Calculated properties

When tetragonal Ac2HfN2Te2 (space group No. 139) is calculated with PBEsol (remark: doubtful), the m_e* is 0.29 m₀.
When InGaAl5N7 (space group R3m) is calculated with PET-OMAD-S (machine-learned potential), the volume per atom is 11.3 A^3/atom.
We ran PBEsol on Ag2HgPbS2Te2 (space group Aem2) (on the lattice of Ag2HgGeS2Te2) and found that its reflectivity at 589 nm is 33.19 %, its real part of the complex refractive index at 589 nm is 2.966, its extinction coefficient k at 589 nm is 1.425, its real part of the complex refractive index at 193 nm is 1.545 and its extinction coefficient k at 193 nm is 1.915.
We ran v2-sregTM on rhombohedral Bi2S2Se (space group No. 160) and found that its calculated lowest direct bandgap is 0.609 eV.
When tetragonal LiS (space group No. 139) is calculated with TASK (remark: doubtful), the m_e* is 1.03 m₀.
We ran ωB97X on triclinic C6H6B2F2O4 (space group No. 2) and found that its calculated lowest direct bandgap is 9.095 eV.
We ran r2SCAN+rVV10 on tetragonal Ti2Nb2WRu3 (space group No. 99) (ordering with P4mm symmetry, 17% of pairs unlike) and found that its mean density of states in a window of roughly ±0.4 eV centred on E_F is 0.573 states/eV per atom.
We ran LDA on hexagonal CaGaAsO (space group No. 186) (shear strain of +2.25% between the [0001] and [1-100] directions) and found that its calculated lowest direct bandgap is 1.419 eV.
When hexagonal LiAlO2 (space group No. 194) (P = 8 GPa) is calculated with r2SCAN, the m_e* is 0.54 m₀.
We ran r2SCAN on trigonal Ag5In2Sn2 (space group No. 164) (P = 0.5 GPa) (remark: doubtful: the average over energy may be far from the value at the Fermi level itself, and can even change the other way) and found that its mean density of states in a window of roughly ±0.2 eV centred on E_F is 0.325 states/eV per atom.
When CrNi3 (space group Pmmm) is calculated with PBEsol+SOC, the mean density of states in a window of roughly ±0.2 eV centred on E_F is 1.307 states/eV per atom, the largest local spin magnetic moment μ_spin is 0.299 Bohr magnetons and the largest orbital moment magnitude on any atom is 0.002 Bohr magnetons.
When tetragonal Ni3AlSn2 (space group No. 123) (P = 2.5 GPa) is calculated with PBEsol, the reflectivity at 589 nm is 54.31 %, the real part of the complex refractive index at 589 nm is 2.535, the extinction coefficient k at 589 nm is 3.114, the real part of the complex refractive index at 193 nm is 1.232 and the extinction coefficient k at 193 nm is 2.679.
We ran MN12-L on Re3Ir (space group Pm-3m) (+2% biaxial strain in the (001) plane, other dimensions held) and found that its mean density of states in a window of roughly ±0.2 eV centred on E_F is 0.739 states/eV per atom and its ⟨v_F⟩ is 5.456 10⁵ m/s.
When ZrTiPt2Pd4 (space group P4/mmm) is calculated with rev-vdW-DF2, the mean density of states in a window of roughly ±0.2 eV centred on E_F is 0.401 states/eV per atom.
We ran r2SCAN+rVV10 on Sr4Sn3O10 (space group I4/mmm) (+2.4% biaxial strain in the (100) plane) and found that its hole effective mass m_h* harmonically averaged over directions is 1.336 m₀.
When monoclinic Cu2Ni2TeO6 (space group No. 12) is calculated with r2SCAN, the net magnetic moment μ is 0.35 μB/atom.